DFT results

- low-density amorphous structure of InGaZnO₄ at 5.53 grams per cubic centimetre, Ga atom (bonded to 4 O at 1.81 to 1.95 Å), quenched structure 2, no defects: HSE06 on r2SCAN geometries (remark: such values missed their lab check; a learned potential made the glass) ⁷¹Ga C_Q 18.9 MHz